First-principles data

Task: estimate the LAK + Landauer transport result for Ag-doped Σ5 (210)[001] symmetric tilt grain boundary in fcc Ir (substituting for Ir, 1.21 solute atoms per nm²) (remark: the same calculation in r2SCAN missed its lab check on pure metals' clean boundaries; may not be converged).
Answer: specific resistance added to the clean boundary's 0.064 fΩ m², specific resistance 0.549 fΩ m², mean electron reflection probability 52.6 % and Landauer conductance per area 0.9582 ×10¹⁵ S/m²

Task: estimate the PBEsol + Landauer transport result for B at the Σ9 (221)[11̄0] symmetric tilt grain boundary in fcc Rh (interstitial, 1.15 solute atoms per nm²) (remark: the same calculation in r2SCAN missed its lab check on pure metals' clean boundaries; may not be converged).
Answer: specific resistance added to the clean boundary's 0.015 fΩ m², specific resistance 0.422 fΩ m², mean electron reflection probability 48.6 % and Landauer conductance per area 1.153 ×10¹⁵ S/m²